Computed values

Calculations on I atom elimination from CF2I2 upon gas-phase electron capture to leave the CF2I⁻ anion with r2SCAN-D4//ωB97X-D3(BJ) (remark: not checked against measurements) yield a thermochemical threshold energy at 0 K of -0.43 eV. With r2SCAN+rVV10, we obtain for single Al atom on free-standing pristine h-BN monolayer (remark: not checked against measurements) a barrier to pass through the sheet from where it lands of 5.69 eV. Calculations on the band of the N-H stretch of NH bonded to C and Hf (one mode per cell) at the reacting site after the step OH* + aniline → NHPh* + H2O on HfO2(-111) (monoclinic, hydroxylated, terminal OH 2.3/nm², bridging OH 2.3/nm²) (1.3 nm² cell) with DFT (PBEsol) (remark: the product may have lower forms) yield a mean length of the stretching bonds of 1.025 Å. Calculations on Lu/Nb co-doped tetragonal HfO2 (P42/nmc) with 12.5% Lu and 12.5% Nb on the cation sites (stress-free, one quasi-random Hf24Lu4Nb4O64 cell) with HSE06 on r2SCAN+rVV10 geometries (remark: not checked against measurements) yield a calculated band gap (counting any defect levels) of 4.72 eV. With DFT (PBEsol), we obtain for O at an asymmetric GB (misorientation angle 70°, planes (10 -6 -4 1)/(8 -6 -2 -9)) in Ru (hcp) (lowest arrangement found, 1.99 solute atoms per nm²) (remark: not checked against measurements; the solute changed the boundary's structure) a segregation energy from its most stable site in bulk Ru (negative if bound) (mean per solute atom) of -2.80 eV. Calculations on the surface reaction CH4* → CH3* + H* on the Si-terminated PtSi(011) surface (axes b < a < c) with harmonic transition-state theory on optB88-vdW//rev-vdW-DF2 (remark: the same calculation in rev-vdW-DF2 missed its lab check on barriers) yield a log10 of the forward rate constant in s⁻¹ (200 °C) of -2.7, a log10 of the forward rate constant in s⁻¹ (300 °C) of -0.4, a log10 of the forward rate constant in s⁻¹ (400 °C) of 1.2, a log10 of the backward rate constant in s⁻¹ (300 °C, per site at unit coverages) of -7.4 and a log10 of the reaction probability per collision from the gas (300 °C) of -11.6. Calculations on bis(tert-butylimido)bis(dimethylamido)molybdenum adsorbed on a full inhibitor layer of 3-hexyne (bound by hexyne → C6H9* + ½ H2; 3.4 per nm²) on clean W(110) surface (1.48 nm² cell) with transition-state theory on r2SCAN+rVV10 (remark: not checked against measurements; with estimated vibrations) yield a Arrhenius activation energy of molecular desorption (250 °C) of 0.74 eV, a log10 of the prefactor of molecular desorption in s⁻¹ (250 °C) of 19.7, a log10 of the rate constant of molecular desorption in s⁻¹ (150 °C) of 10.9 and a log10 of the rate constant of molecular desorption in s⁻¹ (250 °C) of 12.6. Calculations on the reaction Mg(CF3COO)* + CF3COOH(g) → Mg(CF3COO)2* + H* (on O) at a top Mg atom (originally bonded to 5 O) on clean MgO(100) (1.41 nm² cell) with HSE06-D3(BJ)//r2SCAN+rVV10 (remark: not checked against measurements; a state may be metastable) yield a reaction energy of the ligand's uptake of -0.99 eV. With transition-state theory on r2SCAN-D4//ωB97M-V, we obtain for the gas-phase reaction Y(OMe)3 + NH3 → Y(NH2)(OMe)2 + MeOH (remark: not checked against measurements; the saddle lies below the separated products; the reactants first form a complex; the barrier from the reactants' complex may be much higher) a log10 of the rate per molecule in s⁻¹ under 100 Pa of the co-reactant (200 °C) of -2.1, a log10 of the rate per molecule in s⁻¹ under 100 Pa of the co-reactant (300 °C) of -0.5 and a log10 of the rate per molecule in s⁻¹ under 100 Pa of the co-reactant (400 °C) of 0.7. With r2SCAN on HSE06 geometries, we obtain for an O vacancy in ordered Hf0.5Zr0.5O2 (space group Pc, monoclinic) (polar orthorhombic phase, Hf and Zr in alternate (001) planes, charge -1, spin 1/2, on the O site with 2 Hf and 2 Zr at a mean 2.19 Å, about C1 symmetry, nucleus: Zr with 6 O at 2.10 to 2.26 Å, 3.33 Å from the atom with the most spin) (remark: hardly checked against measurements for such a metal; much of the isotropic part may be the PAW potential's error; the isotropic part is numerically unsure by about 3 MHz; the orbital term is left out, and may be large; the isotropic part lacks core polarization; in a test radical the isotropic part was over 25% off the all-electron value) an isotropic ⁹¹Zr hyperfine coupling a of 22.3 MHz. With HSE06 hybrid DFT, we obtain for a pristine In–O bond near the a-SiO2/a-InGaZnO4 interface (structural model 2) (0.4 Å into the amorphous SiO2 from interface 1, total charge 0, reaction: among the atoms of In-O + HCl, a step that breaks In-O, In-O and In-O and forms In-O, In-O, In-Cl and Zn-O) (remark: one path at one site in one model; an end point may not be fully relaxed; may include a change elsewhere in the stack; not checked against measurements) an energy of the initial state relative to the neutral site alone and HCl in the gas of 1.08 eV. Calculations on the Σ31 (7-32)[11-2] symmetric tilt grain boundary in CsCl-type RuAl with LAK + Landauer transport (remark: the same calculation in r2SCAN missed its lab check on pure metals' clean boundaries) yield a specific resistance of 0.863 fΩ m², a mean electron reflection probability of 53.6 % and a Landauer conductance per area of 0.6209 ×10¹⁵ S/m². Calculations on the reaction SiCl4(g) → SiCl3* + Cl* (dissociative adsorption; the two halves go to the two atoms of one dimer) at whichever two nearby dimer atoms give the lowest path (bare Si and bare Si) on clean Si(001)-(2×1) (2.36 nm² cell) with transition-state theory on RPBE//r2SCAN+rVV10 (remark: r2SCAN+rVV10 missed its lab check on barriers) yield a log10 of the rate of crossing the barrier in s⁻¹ (from the gas at 1 Torr, per free site, 400 °C) of -3.5, a log10 of the rate of crossing the barrier in s⁻¹ (from the gas at 1 Torr, per free site, 600 °C) of -2.3, a log10 of the rate of crossing the barrier in s⁻¹ (from the gas at 1 Torr, per free site, 800 °C) of -1.5 and a log10 of the rate of crossing the barrier in s⁻¹ (from the gas at 1 Torr, per free site, 1000 °C) of -0.9. Calculations on an O atom (bonded to 1 In and 2 Ga; 3.44 Å from the defect) at an O vacancy holding one H (charge +1; as H on metal; the missing O was bonded to 3 In and 1 Zn; nearest metals Zn at 1.8 Å, In at 2.2 Å, In at 2.3 Å, In at 2.5 Å and Zn at 3.0 Å) in amorphous InGaZnO4 (a-InGaZnO4) with LAK on r2SCAN geometries (remark: such values missed their lab check; a learned potential made the glass) yield a quadrupole coupling C_Q of ¹⁷O of 4.24 MHz. With HSE06 hybrid DFT, we obtain for substitutional Sn on the Ge site in tetragonal germanium(IV) oxide (neutral) an on-site force constant of Sn (softest direction) of 25.4 eV/Å², an on-site force constant of Sn (intermediate direction) of 31.0 eV/Å² and an on-site force constant of Sn (stiffest direction) of 46.1 eV/Å². Calculations on substitutional Re on the Si site in α-quartz silicon(IV) oxide (net spin 2 μB at charge +1 and 1 μB at charge 0) with r2SCAN meta-GGA (remark: such values missed their lab check) yield an emission width at 0 K (electron capture at charge +1) of 0.59 eV and an emission width at 0 K (hole capture at charge 0) of 0.58 eV. With r2SCAN meta-GGA, we obtain for a Ga atom (bonded to 4 O; 3.97 Å from the defect) at interstitial H (charge -1; as H on metal; nearest metals Zn at 1.6 Å, Zn at 1.7 Å, Ga at 2.3 Å, Zn at 2.8 Å and In at 3.1 Å) in a-In–Ga–Zn–O with cation ratio In:Ga:Zn = 1:3:6 (remark: such values missed their lab check; a learned potential made the glass; usually not the lowest form at this charge) a quadrupole coupling C_Q of ⁷¹Ga of -17.6 MHz and a field-gradient asymmetry η of 0.73. Calculations on Si on Ni's site in Ni2Si (space group Pnma) (the 4c Ni site whose nearest neighbor is Si at 2.29 Å) with r2SCAN + dilute-defect thermodynamics (remark: not checked against measurements) yield an effective formation energy at low temperature (stoichiometric crystal) of 2.68 eV. With optB88-vdW//rev-vdW-DF2, we obtain for the reaction CF* → C* + F* on Ir(211) (remark: the same calculation in rev-vdW-DF2 missed its lab check) an activation barrier from the adsorbed reactant of 1.07 eV. With HSE06 on r2SCAN geometries, we obtain for a Zn atom (bonded to 5 O at 1.92 to 2.44 Å) in a-In–Ga–Zn–O with cation ratio In:Ga:Zn = 1:1:2 (defect-free, quenched sample 2) (remark: such values missed their lab check; a learned potential made the glass) a quadrupole coupling C_Q of ⁶⁷Zn of 21.6 MHz. With r2SCAN+rVV10//rev-vdW-DF2, we obtain for the dissociation of adsorbed Ni(CH2CHCH2) into adsorbed Ni(CH2CHCH) and H on Al(CH3)-precovered Al/Ni-terminated NiAl(110) (6.4 Al(CH3)/nm²) (0.94 nm² cell) (remark: the same calculation in rev-vdW-DF2 missed its lab check on clean surfaces' barriers; the layer rearranges into a higher form than its reference, and a lower one may exist; an adsorbed state may be short-lived) a reverse activation barrier from the separately adsorbed products of 0.08 eV. With scalar-relativistic ωB97M-V, we obtain for an isolated Al⁰–As⁰ atom pair (lowest electronic state found, head-on collision, by centre-of-mass energy) (remark: not checked against measurements) a distance of closest approach (at 1000 eV) of 0.4743 Å and a distance of closest approach (at 3000 eV) of 0.3141 Å. With HISS, we obtain for substitutional Au on the Ga site in zinc-blende gallium monophosphide (space group F-43m, cubic) (net spin 2 μB at charge 0 and 1 μB at charge -1) (remark: the spin is unsure; such values missed their lab check) an emission width at 0 K (electron capture at charge 0) of 0.13 eV and an emission width at 0 K (hole capture at charge -1) of 0.14 eV. With r2SCAN meta-GGA, we obtain for substitutional Ni on the Ga site in wurtzite gallium mononitride (space group P63mc, hexagonal) a distance from the Ni atom to its nearest neighbour, N (charge 0) of 1.94 Å, a displacement of the Ni atom from the lattice site (charge 0) of 0.01 Å, a distance from the Ni atom to its nearest neighbour, N (charge -1) of 1.99 Å and a displacement of the Ni atom from the lattice site (charge -1) of 0.07 Å.